Calculated properties

When a Ga atom (bonded to 4 O; 3.61 Å from the defect) at interstitial H (charge -1; as H on metal; nearest metals Ga at 1.5 Å, Ga at 3.6 Å, Ga at 3.6 Å and Zn at 3.9 Å) in a-InGaZnO4 (low density, 4.75 g/cc) is calculated with r2SCAN (remark: such values missed their lab check; a learned potential made the glass; usually not the lowest form at this charge), the nuclear quadrupole coupling constant C_Q of ⁷¹Ga is 9.8 MHz and the EFG asymmetry parameter η is 0.73.